| formula | symmetry | system | method | result |
|---|---|---|---|---|
| Nb2Se | C2/m | - | r²SCAN | density 7.81 g/cm³; energy above competing phases -21 meV/atom; cohesive energy 5.75 eV/atom; states at Fermi level 0.53 per eV per atom |
| NaGeTaO5 | C2/c | - | r²SCAN | formation energy -2.50 eV per atom |
| CsK(ClO4)2 | R-3m | - | r²SCANh | net magnetic moment 0.00 μB per atom |
| Ag | Fm-3m | - | r²SCAN | formation energy 0.00 eV per atom |
| Mo3Al2C | P4132 | (110) surface | r²SCAN | surface energy 2.23 J/m² |
| Cd6In | P4/mmm | - | r²SCAN | density 7.90 g/cm³; energy above competing phases 53 meV/atom; cohesive energy 1.21 eV/atom; states at Fermi level 0.34 per eV per atom |
| YIr3P | I4mm | - | the Boltzmann equation for a metal (on r²SCAN's electron-phonon coupling, with PBEsol's spin-orbit correction) | mean free path of electrons at 300 K in r2SCAN, with any correction for spin-orbit coupling 4.5 nm; phonon-limited resistivity at 300 K in r2SCAN, with any correction for spin-orbit coupling 42.13 μΩ cm; resistivity at 300 K of a square wire 8 nm wide in r2SCAN, with any correction for spin-orbit coupling 45.9 μΩ cm; Drude lifetime of the electrons at 300 K 10.7 fs; ratio of the highest to the lowest resistivity by direction in r2SCAN, with any correction for spin-orbit coupling 2.14; phonon-limited resistivity at 300 K along the best direction in r2SCAN, with any correction for spin-orbit coupling 34.64 μΩ cm |
| SrPdIn4 | Cmcm | - | a learned potential, harmonic, on a structure that the potential relaxed and DFT didn't | lowest optical phonon at Γ (negative if imaginary) by a learned potential 44 cm⁻¹; highest phonon at Γ without the LO shift by a learned potential 186 cm⁻¹; lowest phonon among the waves that double the cell (negative if imaginary) by a learned potential 30 cm⁻¹; most imaginary phonon (negative, or 0 if there is none) by a learned potential 0 cm⁻¹; top of the phonon spectrum by a learned potential 189 cm⁻¹; mean phonon frequency by a learned potential 104 cm⁻¹ |
| ScZr2Bi | Cmcm | - | r²SCAN | volume 23.9 Å³ per atom |
| NdMoO4 | P21/c | - | HSE | volume 12.8 Å³ per atom |
| hexagonal perovskite Ba5Ta4O15 | - | - | HSE | net magnetic moment 0.00 μB per atom |
| Ag2PdO2 | Immm | - | HSE | calculated band gap 1.12 eV |